First-principles data

crystal  method  remark  result
loss of one N atom from adsorbed NH2N to the Ru(0001) surface, leaving NH2* and N*  rev-vdW-DF2  this method missed its lab check  activation barrier from the adsorbed reactant 0.51 eV
loss of one I atom from adsorbed CH3I to the Mo(321) surface, leaving CH3* and I*  optB88-vdW//rev-vdW-DF2  the same calculation in rev-vdW-DF2 missed its lab check  activation barrier from the adsorbed reactant 0.08 eV; energy of the transition state relative to the gas-phase reactant -1.23 eV